DFT (LDA) gives hexagonal MoZrN$_{2}$ in P$\bar{6}$m2 a calculated band gap of 0.00 eV.
DFT-r2SCAN predicts that tetragonal HfSnO$_{4}$ in P$\bar{4}$m2 has a ΔE$_{f}$ of -2.83 eV per atom.
DFT-PBE predicts that orthorhombic ordered Mg$_{0.25}$Cd$_{0.75}$S in Amm2 (-4.5% strain applied along the [001] axis) has a distance from magnesium to the furthest atom in its first coordination sphere of 2.485 Å and an average strain perpendicular to the loading direction of 1.878 %.
DFT-r2SCAN gives Ba2BiNbO6 in Amm2 (at 7.5 GPa) (remark: doubtful: the k-mesh, or the interpolation on it, may be too coarse) a V/N of 15.2 Å^3/atom.
DFT-r2SCAN predicts that orthorhombic CaLaFe$_{3}$O$_{7}$ in Cmm2 has a net magnetization of 0.42 μB per atom.
HSE06@PBE gives monoclinic Ta$_{3}$SbO$_{10}$ in Pm (-1.6% strain applied along the [100] axis) a calculated E$_{g}$ (direct) of 3.910 eV.
PET-OMat-S (machine-learned potential) gives monoclinic ordered ZnS$_{0.75}$Se$_{0.25}$ in Pm a V/N of 21.0 Å^3/atom.
MS2 gives TaNbS5 in Pmn21 (remark: doubtful) a conduction-band effective mass of 0.95 m_0.
DFT-PBEsol gives beta-NaFeO2-type lithium selenoindate a hole conductivity effective mass (directional harmonic mean) of 0.590 m_0.
DFT-PBEsol gives orthorhombic Al$_{4}$O$_{5}$ in Cmcm (remark: doubtful: it includes the strain energy of another functional's geometry) a ΔE$_{f}$ of -2.53 eV per atom.
DFT-PBEsol predicts that trigonal WSiC$_{2}$ in P3m1 has a density of states within about 0.4 eV of the Fermi energy of 0.412 states/eV per atom.
HSE03 gives a free-standing 2D crystal of GaSbSeTe$_{2}$ a calculated E$_{g}$ (direct) of 1.351 eV.
PET-MAD-S 1.6 (machine-learned potential) gives orthorhombic ordered CdSnS$_{0.5}$Te$_{1.5}$ in Pmmm a Hill-averaged shear modulus G$_{H}$ of 25.85 GPa and an aggregate Young's modulus Y (VRH) of 65.86 GPa.
rSCAN predicts that orthorhombic NiAg$_{2}$ in Immm (remark: doubtful: it includes the strain energy of another functional's geometry) has a ΔE$_{f}$ of 0.25 eV per atom.
PET-OMat-S+D3(BJ) (machine-learned potential) gives monoclinic ScAl$_{5}$N$_{6}$ in C2/m (+1% strain applied along the [010] axis) a V/N of 8.8 Å^3/atom.
DFT-PBE gives monoclinic ordered Hf$_{0.5}$Ti$_{0.5}$Se$_{2}$ in Pc (remark: doubtful) a conduction-band effective mass of 1.67 m_0.
DFT-PBEsol gives Sr2ZrTiO6 in P4/mcc a V/N of 12.8 Å^3/atom.
DFT-PBEsol gives a free-standing 2D crystal of SnS (stannous sulfide) (+3.2% uniaxial strain along the shortest lattice vector, other dimensions fixed) a lowest optical-branch frequency at the BZ center (negative for an imaginary mode) of 34.42 cm^-1.
PBE+U predicts that orthorhombic LiNbV$_{2}$O$_{8}$ in Pmmn has a ΔE$_{f}$ of -2.53 eV per atom.
WC gives TaNbC2 in P4/mmm a density of states within about 0.2 eV of the Fermi energy of 0.337 states/eV per atom and an average electron speed at the Fermi level of 8.581 10⁵ m/s.
MEAM (force field) predicts that NiCu in Pmmn has a V/N of 11.4 Å^3/atom.
DFT-PBEsol predicts that hexagonal FeS (iron monosulfide) in P6$_{3}$/mmc has a density of states within about 0.2 eV of the Fermi energy of 0.994 states/eV per atom and an average electron speed at the Fermi level of 2.704 10⁵ m/s.
WC predicts that B2NAs in P-4m2 (-1.5% uniaxial strain along [001]) has a V/N of 9.5 Å^3/atom.
rev-vdW-DF2 predicts that monoclinic Al$_{3}$As$_{2}$Sb in P2/m (remark: doubtful: it includes the strain energy of another functional's geometry) has a ΔE$_{f}$ of -0.13 eV per atom.
DFT-PBE predicts that rhombohedral ordered Ta$_{0.5}$Nb$_{0.5}$Fe$_{2}$In in R$\bar{3}$m (-1.2% isotropic strain within the (0001) plane) has a unit-cell edge length a of 4.277 Å, a lattice parameter c of 21.40 Å, a ρ of 10.68 g/cm3, an avg. NN distance r$_{NN}$ of 2.624 Å, a shortest bond length from Ta to its first coordination sphere of 2.621 Å and a distance from tantalum to the furthest atom in its first coordination sphere of 2.679 Å.
DFT-PBE predicts that triclinic Na$_{2}$H$_{4}$NiSe$_{2}$O$_{10}$ in P$\bar{1}$ (+2% isotropic strain within the (100) plane) (remark: doubtful: the differences between the cells may be largely numerical noise or rounding) has a hole conductivity effective mass (directional harmonic mean) of 7.672 m_0.
DFT-PBEsol gives tetragonal YTaAg$_{3}$Ga$_{3}$ in P$\bar{4}$m2 (+1.5% isotropic strain within the (110) plane) a V/N of 18.2 Å^3/atom.
MACE-MPA-0 (machine-learned potential) gives tetragonal ordered Sr$_{0.5}$Ca$_{0.5}$CuO$_{2}$ in P4/mmm (+0.5% isotropic strain within the (001) plane) an elastic strain energy of 0.706 meV/atom and an avg. in-plane stress (+ = tension) of 1.747 GPa.
GFN1-xTB (tight binding) predicts that Nb3WS8 in Imm2 (remark: doubtful: this method may have relaxed the cell to another structure than the given one) has a density of states within about 0.4 eV of the Fermi energy of 0.721 states/eV per atom.
GFN1-xTB (tight binding) gives trigonal ordered CuCl$_{0.5}$Br$_{0.5}$ in P3m1 (+0.8% isotropic strain within the (0001) plane) a calculated band gap of 1.82 eV.
MACE-MPA-0+D3(BJ) (machine-learned potential) gives monoclinic ordered Al$_{2}$S$_{1.5}$Se$_{1.5}$ in P2/m (-1.5% strain applied along the [100] axis) an elastic strain energy of 1.665 meV/atom and a σ$_{uniaxial}$ (tensile > 0) of -1.818 GPa.
DFT-PBEsol predicts that YGaAl2N4 in P3m1 (on the lattice of InGaAl2N4) has a calculated E$_{g}$ (direct) of 2.462 eV.